Relaxed structures from a DFT study of SiH2Cl2 adsorbed on Ru/Si-terminated CsCl-type RuSi(110) precovered with 3.1 PF3 per nm²

They can include metastable forms and reference structures, such as a clean host or a free molecule. Learned potentials proposed many of the starting structures, and made any amorphous part.

A slab (Cl2F9H2P3Ru32Si33), relaxed in rev-vdW-DF2 with the first 32 atoms held:
81
Lattice="10.1525 0 0 -3.3842 9.5719 0 0 0 27.5" pbc="T T F"
Ru 0.846 1.196 6
Si 3.384 1.196 6
Ru 5.922 1.196 6
Si 8.46 1.196 6
Si 0 3.59 6
Ru 2.538 3.59 6
Si 5.076 3.59 6
Ru 7.614 3.59 6
Ru -0.846 5.982 6
Si 1.692 5.982 6
Ru 4.23 5.982 6
Si 6.768 5.982 6
Si -1.692 8.375 6
Ru 0.846 8.375 6
Si 3.384 8.375 6
Ru 5.922 8.375 6
Si 0 0 8.072
Ru 2.538 0 8.072
Si 5.076 0 8.072
Ru 7.614 0 8.072
Ru -0.846 2.393 8.072
Si 1.692 2.393 8.072
Ru 4.23 2.393 8.072
Si 6.768 2.393 8.072
Si -1.692 4.786 8.072
Ru 0.846 4.786 8.072
Si 3.384 4.786 8.072
Ru 5.922 4.786 8.072
Ru -2.538 7.179 8.072
Si 0 7.179 8.072
Ru 2.538 7.179 8.072
Si 5.076 7.179 8.072
Ru 0.789 1.239 10.134
Ru 5.856 1.243 10.123
Si 8.45 1.181 10.145
Ru 7.673 3.549 10.133
Ru 4.177 6.018 10.126
Ru 0.897 8.337 10.126
Ru 5.989 8.329 10.123
Si 3.402 8.401 10.12
Si 3.368 1.183 10.162
Si 0.003 3.594 10.193
Ru 2.546 3.584 10.185
Si 5.095 3.607 10.156
Ru -0.853 5.987 10.185
Si 1.686 5.974 10.171
Si 6.761 5.962 10.162
Si -1.682 8.398 10.157
Ru 4.227 9.567 12.05
Ru 2.53 0.009 12.084
Ru 5.934 4.782 12.083
Si 0 0.015 12.213
Si 6.781 2.399 12.213
Si 3.467 4.742 12.22
Si -0.069 7.241 12.221
Si 5.045 7.153 12.207
Si 1.678 9.534 12.207
Ru -0.846 2.394 12.339
Si 1.707 2.383 12.251
Ru 0.873 4.823 12.321
Si 8.447 4.797 12.252
Ru 2.549 7.195 12.317
Ru 4.258 2.356 12.358
Ru 7.571 7.193 12.358
H 2.823 7.586 13.911
H 0.783 4.686 14.027
Si 1.767 6.085 14.257
P 4.477 2.117 14.556
P 9.218 2.265 14.563
P 7.273 7.326 14.556
F 5.149 0.8 15.124
F 5.809 7.547 15.122
F 8.351 1.128 15.23
F 0.388 2.039 15.392
F 5.372 3.135 15.364
F 8.661 3.479 15.401
F -2.199 8.497 15.364
F 3.217 2.095 15.496
F 7.651 6.123 15.496
Cl 3.144 5.247 15.561
Cl 0.514 7.089 15.568

A slab (Cl2F9H2P3Ru32Si33), relaxed in rev-vdW-DF2 with the first 32 atoms held:
81
Lattice="10.1525 0 0 -3.3842 9.5719 0 0 0 27.5" pbc="T T F"
Ru 0.846 1.196 6
Si 3.384 1.196 6
Ru 5.922 1.196 6
Si 8.46 1.196 6
Si 0 3.59 6
Ru 2.538 3.59 6
Si 5.076 3.59 6
Ru 7.614 3.59 6
Ru -0.846 5.982 6
Si 1.692 5.982 6
Ru 4.23 5.982 6
Si 6.768 5.982 6
Si -1.692 8.375 6
Ru 0.846 8.375 6
Si 3.384 8.375 6
Ru 5.922 8.375 6
Si 0 0 8.072
Ru 2.538 0 8.072
Si 5.076 0 8.072
Ru 7.614 0 8.072
Ru -0.846 2.393 8.072
Si 1.692 2.393 8.072
Ru 4.23 2.393 8.072
Si 6.768 2.393 8.072
Si -1.692 4.786 8.072
Ru 0.846 4.786 8.072
Si 3.384 4.786 8.072
Ru 5.922 4.786 8.072
Ru -2.538 7.179 8.072
Si 0 7.179 8.072
Ru 2.538 7.179 8.072
Si 5.076 7.179 8.072
Ru 0.846 1.207 10.088
Si -0.006 3.58 10.134
Si 5.091 3.6 10.147
Ru 7.625 3.594 10.088
Ru 4.193 6.007 10.126
Ru 0.882 8.349 10.126
Si -1.687 8.393 10.147
Si 3.368 1.172 10.166
Ru 5.922 1.202 10.163
Si 8.487 1.234 10.171
Ru 2.538 3.594 10.183
Ru -0.841 5.983 10.183
Si 1.702 5.997 10.166
Si 6.751 5.958 10.167
Si 3.396 8.392 10.151
Ru 5.928 8.377 10.163
Ru -0.798 2.46 12.113
Ru 5.913 4.752 12.1
Ru -0.876 9.552 12.1
Si 0.031 0.023 12.204
Si 1.682 2.38 12.238
Si 6.78 2.43 12.204
Si 3.45 4.73 12.222
Si 8.452 4.771 12.239
Si -0.075 7.223 12.222
Si 5.046 7.158 12.2
Si 1.683 9.537 12.2
Ru 7.669 0.077 12.315
Ru 4.219 2.325 12.333
Ru 7.554 7.145 12.334
Ru 2.574 7.232 12.253
Ru 0.899 4.861 12.374
H 2.705 7.416 13.928
H 0.665 4.523 13.997
Si 1.733 6.04 14.256
P 7.835 0.31 14.52
P 4.147 2.072 14.533
P 7.337 6.989 14.533
F 9.263 0.298 15.203
F 4.604 0.684 15.151
F 7.353 1.653 15.205
F 5.877 6.957 15.15
F 2.768 2.143 15.297
F 7.863 5.711 15.295
F 4.999 2.99 15.483
F -2.233 8.096 15.486
F 3.742 8.88 15.509
Cl 3.107 5.225 15.57
Cl 0.503 7.058 15.572

A slab (Cl2F9H2P3Ru32Si33), relaxed in rev-vdW-DF2 with the first 32 atoms held:
81
Lattice="10.1525 0 0 -3.3842 9.5719 0 0 0 27.5" pbc="T T F"
Ru 0.846 1.196 6
Si 3.384 1.196 6
Ru 5.922 1.196 6
Si 8.46 1.196 6
Si 0 3.59 6
Ru 2.538 3.59 6
Si 5.076 3.59 6
Ru 7.614 3.59 6
Ru -0.846 5.982 6
Si 1.692 5.982 6
Ru 4.23 5.982 6
Si 6.768 5.982 6
Si -1.692 8.375 6
Ru 0.846 8.375 6
Si 3.384 8.375 6
Ru 5.922 8.375 6
Si 0 0 8.072
Ru 2.538 0 8.072
Si 5.076 0 8.072
Ru 7.614 0 8.072
Ru -0.846 2.393 8.072
Si 1.692 2.393 8.072
Ru 4.23 2.393 8.072
Si 6.768 2.393 8.072
Si -1.692 4.786 8.072
Ru 0.846 4.786 8.072
Si 3.384 4.786 8.072
Ru 5.922 4.786 8.072
Ru -2.538 7.179 8.072
Si 0 7.179 8.072
Ru 2.538 7.179 8.072
Si 5.076 7.179 8.072
Ru 0.84 1.2 10.088
Ru 5.864 1.23 10.132
Ru 2.597 3.554 10.133
Ru 7.618 3.587 10.087
Ru -0.897 6.026 10.134
Ru 4.171 6.022 10.148
Ru 0.903 8.334 10.148
Ru 5.975 8.331 10.132
Si 3.368 1.177 10.165
Si 8.461 1.2 10.162
Si -0.003 3.588 10.166
Si 5.096 3.609 10.166
Si 1.672 5.957 10.179
Si 6.758 5.96 10.166
Si -1.679 8.399 10.168
Si 3.4 8.4 10.173
Ru 2.535 0.009 12.11
Ru 7.636 0.022 12.089
Ru 9.301 2.397 12.119
Ru 0.833 4.759 12.1
Ru 5.925 4.79 12.108
Si 5.094 0.002 12.216
Si 3.361 4.769 12.215
Si -0.007 7.153 12.225
Si 5.072 7.196 12.208
Si -0.004 0.034 12.259
Si 1.665 2.384 12.265
Ru 4.243 2.394 12.335
Si 6.8 2.395 12.269
Si 8.463 4.761 12.277
Ru -2.532 7.178 12.337
Ru 2.533 7.182 12.365
P 4.297 2.429 14.549
P 2.598 7.172 14.581
P 7.513 7.261 14.55
H 0.488 1.39 15.232
F 4.777 1.152 15.349
F 5.204 3.494 15.278
F 3.31 5.982 15.341
F 6.266 7.935 15.258
F 3.308 8.356 15.338
F 2.977 2.686 15.382
F 7.516 5.928 15.391
F 1.254 7.169 15.411
F -1.525 8.038 15.356
Cl 0.107 4.154 16.015
Cl 7.952 1.722 16.218
Si -0.191 2.14 16.316
H 0.302 1.793 17.668

A slab (F9P3Ru32Si32), relaxed in rev-vdW-DF2 with the first 32 atoms held:
76
Lattice="10.1525 0 0 -3.3842 9.5719 0 0 0 27.5" pbc="T T F"
Ru 0.846 1.196 6
Si 3.384 1.196 6
Ru 5.922 1.196 6
Si 8.46 1.196 6
Si 0 3.59 6
Ru 2.538 3.59 6
Si 5.076 3.59 6
Ru 7.614 3.59 6
Ru -0.846 5.982 6
Si 1.692 5.982 6
Ru 4.23 5.982 6
Si 6.768 5.982 6
Si -1.692 8.375 6
Ru 0.846 8.375 6
Si 3.384 8.375 6
Ru 5.922 8.375 6
Si 0 0 8.072
Ru 2.538 0 8.072
Si 5.076 0 8.072
Ru 7.614 0 8.072
Ru -0.846 2.393 8.072
Si 1.692 2.393 8.072
Ru 4.23 2.393 8.072
Si 6.768 2.393 8.072
Si -1.692 4.786 8.072
Ru 0.846 4.786 8.072
Si 3.384 4.786 8.072
Ru 5.922 4.786 8.072
Ru -2.538 7.179 8.072
Si 0 7.179 8.072
Ru 2.538 7.179 8.072
Si 5.076 7.179 8.072
Ru 0.789 1.237 10.148
Ru 5.871 1.24 10.132
Ru 2.591 3.546 10.132
Ru 7.671 3.549 10.148
Ru -0.904 6.017 10.132
Ru 4.224 5.987 10.089
Ru 5.981 8.342 10.132
Ru 0.852 8.371 10.089
Si 3.373 1.174 10.165
Si 8.443 1.172 10.177
Si 0.017 3.614 10.174
Si 5.089 3.614 10.166
Si 1.695 5.986 10.165
Si 6.751 5.965 10.165
Si -1.673 8.396 10.167
Si 3.381 8.371 10.167
Ru 2.546 0.003 12.108
Ru 0.864 4.811 12.091
Ru 5.921 4.795 12.108
Ru 2.536 7.177 12.126
Ru 4.214 9.547 12.095
Si 1.692 2.412 12.214
Si 6.763 2.365 12.215
Si -1.674 4.793 12.214
Si 6.744 9.558 12.215
Ru 4.234 2.398 12.333
Si 3.376 4.811 12.271
Ru -2.533 7.182 12.333
Si 0.026 7.179 12.272
Si 5.045 7.173 12.268
Si 1.696 9.541 12.268
Ru -0.846 2.396 12.363
P -0.827 2.41 14.581
P 4.255 2.427 14.55
P -2.526 7.215 14.55
F 2.892 2.436 15.35
F -0.061 3.559 15.34
F 4.941 3.641 15.292
F 6.309 7.559 15.348
F -1.562 8.219 15.297
F -0.211 1.188 15.37
F 4.954 1.266 15.357
F 7.964 2.501 15.378
F 8.014 5.911 15.355
